Calculated properties

| crystal | symmetry | functional | result |
|---|---|---|---|
| C₁₇H₁₅NO₅ | P1̄ | r²SCAN+rVV10 | EFG tensor eigenvalue V_zz for N -2.46 ×10²¹ V/m²; η of the EFG at N 0.21; N quadrupolar coupling magnitude 1.21 MHz; highest-frequency N NQR line 0.975 MHz |
| CoMn₂Se₄ | C2/m | r²SCAN | EFG tensor eigenvalue V_zz for Co -0.41 ×10²¹ V/m²; η of the EFG at Co 0.22; Co quadrupolar coupling magnitude 4.20 MHz; highest-frequency Co NQR line 0.896 MHz; EFG tensor eigenvalue V_zz for Mn -0.70 ×10²¹ V/m²; η of the EFG at Mn 0.10 |
| AuAlSn | P4/nmm | r²SCAN | EFG tensor eigenvalue V_zz for Al 0.71 ×10²¹ V/m²; η of the EFG at Al 0.00; Al quadrupolar coupling magnitude 2.51 MHz; highest-frequency Al NQR line 0.752 MHz; EFG tensor eigenvalue V_zz for Sn -12.8 ×10²¹ V/m²; η of the EFG at Sn 0.00 |
| KCoTc₂O₈ | P3̄ | r²SCAN+U | EFG tensor eigenvalue V_zz for K -1.11 ×10²¹ V/m²; η of the EFG at K 0.00; K quadrupolar coupling magnitude 1.62 MHz; highest-frequency K NQR line 0.812 MHz; EFG tensor eigenvalue V_zz for Co 8.65 ×10²¹ V/m²; η of the EFG at Co 0.00 |
| IrPdPt | C2/m | r²SCAN | EFG tensor eigenvalue V_zz for Pd 2.78 ×10²¹ V/m²; η of the EFG at Pd 0.38; Pd quadrupolar coupling magnitude 44.4 MHz; highest-frequency Pd NQR line 13.0 MHz |
| ordered Sr₄As₂.₅P₀.₅ | I4̄ | r²SCAN+rVV10 | EFG tensor eigenvalue V_zz for P 1.87 ×10²¹ V/m²; η of the EFG at P 0.00 |
| ordered Rb₀.₅Na₀.₅MgBr₃ | C2/c | r²SCAN+rVV10 | EFG tensor eigenvalue V_zz for Rb 2.63 ×10²¹ V/m²; η of the EFG at Rb 0.90; Rb quadrupolar coupling magnitude 8.50 MHz; highest-frequency Rb NQR line 4.79 MHz; EFG tensor eigenvalue V_zz for Na -0.94 ×10²¹ V/m²; η of the EFG at Na 0.07 |
| YMg30CoO32 | P4/mmm | r²SCAN+U | EFG tensor eigenvalue V_zz for Y 1.46 ×10²¹ V/m²; η of the EFG at Y 0.00; EFG tensor eigenvalue V_zz for Co -0.146 ×10²¹ V/m²; η of the EFG at Co 0.00; Co quadrupolar coupling magnitude 1.49 MHz; highest-frequency Co NQR line 0.319 MHz |